Simulation summary

compound; space group; case; method; result; expt.
NaCl-type MgSe; -; uniaxial [111] strain of -4.5%; DFT-r2SCAN; "min. optical phonon freq. at Γ (imag. as negative) 194.3 cm-1; average high-frequency dielectric constant 5.780; orientationally averaged refractive index in the long-wavelength limit 2.404; optical anisotropy Δn (ne − no) -0.019"; "unstrained MgSe (rock salt, Fm-3m): refractive index = 2.44 (at 589 nm); unstrained MgSe (rock-salt, Fm-3m): electronic permittivity = 5.95"
A15 V3Ge; Pm-3n; -; PET-OMAD-S (machine-learned potential); min. optical phonon freq. at Γ (imag. as negative) 136.6 cm-1; -